When Sn2CSi in R3m is calculated with DFT-r2SCAN, the theoretical band gap is 0.00 eV.